Calculated properties

Sc diffusion along the (10-11)[1-210] symmetric tilt grain boundary in hcp Ru | RPBE (remark: the same calculation in r2SCAN missed its lab check) | segregation energy from its most stable site in bulk Ru (negative if bound) -0.46 eV